DFT results

Task: estimate the SevenNet-l3i5 (machine-learned potential) result for TiVSi$_4$ (Amm2, no. 38) (+2.4% biaxial strain in the (010) plane, other dimensions held).
Answer: elastic strain energy 15.26 meV per atom and average of the two in-plane principal stresses (tension taken as positive) 7.160 GPa

Q: What does PW91 give for Al$_2$NP (P$\bar{3}$m1, no. 164)?
A: The electronic DOS in a window of about ±0.2 eV centered on the Fermi energy is 0.300 states/eV per atom and the average electron speed at the Fermi level is 9.710 10⁵ m/s.